Computed values

crystal & symmetry & system & functional & remark & result \\
\hline
cleavage of the Si–O bond of Si(OH)$_3$-OH by F⁻ in water & - & 4 extra explicit H2O, [etchant] = 1 M, associative pathway & r2SCAN-D4/SMD//B3LYP-D4 & this method missed its lab check & ΔG(separated reactants → reactant complex) at 25 °C -3.9 kJ mol⁻¹; relative Gibbs energy of TS1 (Si-F formation, 25 °C, separated reactants taken as zero) 29.8 kJ mol⁻¹; ΔG(separated reactants → intermediate adduct) at 25 °C 19.9 kJ mol⁻¹; ΔG(separated reactants → TS2) for Si–O bond cleavage with transfer of hydrogen at 25 °C 57.0 kJ mol⁻¹; relative Gibbs energy of the post-reaction complex (25 °C, separated reactants as zero) 12.3 kJ mol⁻¹ \\
NiAl & Pm$\bar{3}$m, no. 221 & vacancy-assisted beryllium migration, at an Al lattice site with a paired Al vacancy, rich limits bounded by the pure elements or by spontaneously forming vacancies, no competing compounds included & optB86b-vdW on r2SCAN geometries & the same calculation in r2SCAN missed its lab check; an upper bound; diffusion in real samples may be far faster & activation energy for diffusion including vacancy formation in the nickel-rich limit 2.66 eV; activation energy for diffusion including vacancy formation in the aluminum-rich limit 3.72 eV \\